crystal & space group & method & remark & photon energy at which the direct absorption coefficient reaches 1 μm⁻¹ [eV] & calculated absorption onset relative to the band gap [eV] & photon energy at which the direct absorption coefficient reaches 10 μm⁻¹ [eV] & α_direct at λ = 589 nm [per μm] & ideal solar conversion efficiency of a 0.5 micron thick PV cell without phonon-assisted absorption [%] \\
\hline
Pm6UO12 & R-3 & r²SCAN shifted to the HSE06 gap & 4f levels left out & 4.35 & 0.77 & 4.96 & 0.00 & 0.2 \\
Mg2GeBr6 & P-31m & r²SCAN+rVV10 shifted to the HSE06 gap & - & 4.05 & 0.07 & 4.45 & 0.00 & 0.0 \\
gurimite (V2Ba3O8) & - & r²SCAN shifted to the HSE06 gap & - & 5.55 & 0.17 & 5.59 & 0.00 & 0.0 \\
TcRb3H8 & I-42m & r²SCAN shifted to the HSE06 gap & - & 3.94 & 0.45 & 4.60 & 0.00 & 0.3 \\